Computed values

Task: estimate the HSE06 result for the (100) surface of LiZnPO4 in I-4 (4.7 Å film).
Answer: E<sub>vac</sub> − E<sub>CBM</sub> 3.16 eV

Task: estimate the PBEsol result for a (010) film of MgTe (about 14 Å thick, with Se for the outermost Te).
Answer: E<sub>vac</sub> − E<sub>CBM</sub> 3.63 eV

Q: What does r2SCAN give for Cd<sub>2</sub>Hg<sub>3</sub>STe<sub>4</sub> (010) in Cm (9.0 Å film)?
A: The E<sub>vac</sub> − E<sub>CBM</sub> is 4.12 eV.

Q: What does PBEsol give for the (110) surface of PbO2 in I4/m (15.9 Å film)?
A: The E<sub>vac</sub> − E<sub>CBM</sub> is 7.06 eV.

Task: estimate the r2SCAN result for the (100) surface of Cs<sub>2</sub>PdHgCl<sub>6</sub> (cesium palladium mercury chloride) in I4/mmm (7.4 Å film).
Answer: E<sub>vac</sub> − E<sub>CBM</sub> 4.37 eV

Q: What does HSE12s give for a freestanding sheet of Y<sub>2</sub>GeCl<sub>2</sub> in R-3m (2 layers)?
A: The E<sub>vac</sub> − E<sub>CBM</sub> is 3.98 eV.

Task: estimate the optB88-vdW result for Mg<sub>2</sub>Cd<sub>3</sub>S<sub>4</sub>Te (11-20) in R3m (4.2 Å film).
Answer: E<sub>vac</sub> − E<sub>CBM</sub> 3.43 eV

Task: estimate the LAK result for hafnium oxide (110) in C2/m (8.9 Å film).
Answer: E<sub>vac</sub> − E<sub>CBM</sub> 2.43 eV
Experiment gives HfO2 (phase not stated) an electron affinity of 2.7 eV.

Task: estimate the r2SCAN result for the (110) surface of YLuS<sub>3</sub> (yttrium lutetium sulfide) in Cmcm (3.6 Å film).
Answer: E<sub>vac</sub> − E<sub>CBM</sub> 4.35 eV

Q: What does HSEsol give for the (100) surface of BeCd3S4 in I-42m (8.4 Å film)?
A: The E<sub>vac</sub> − E<sub>CBM</sub> is 5.15 eV.

Q: What does HSE06+D3(BJ) give for a freestanding sheet of RaGa<sub>2</sub>Br<sub>6</sub> (radium gallium bromide) in R3 (4 layers) (remark: doubtful)?
A: The E<sub>vac</sub> − E<sub>CBM</sub> is 3.26 eV.

Task: estimate the HSE06 result for the (11-20) surface of InAl2P2Sb in P3m1 (8.1 Å film).
Answer: E<sub>vac</sub> − E<sub>CBM</sub> 3.90 eV

Q: What does PBEsol give for the (110) surface of K2Li2SnTe4 in Fmm2 (17.3 Å film)?
A: The E<sub>vac</sub> − E<sub>CBM</sub> is 4.25 eV.

Task: estimate the LAK result for the (110) surface of RaSrCdSb<sub>2</sub> (radium strontium cadmium antimonide) in Cmc2<sub>1</sub> (9.4 Å film).
Answer: E<sub>vac</sub> − E<sub>CBM</sub> 2.13 eV

Task: estimate the PBEsol result for the (100) surface of InAl4N5 in I-4 (3.5 Å film).
Answer: E<sub>vac</sub> − E<sub>CBM</sub> 5.38 eV

Q: What does PBEsol give for the (10-10) surface of La<sub>2</sub>PtAs<sub>2</sub> (lanthanum platinum arsenide) in P6<sub>3</sub>/mmc (3.8 Å film)?
A: The E<sub>vac</sub> − E<sub>CBM</sub> is 2.76 eV.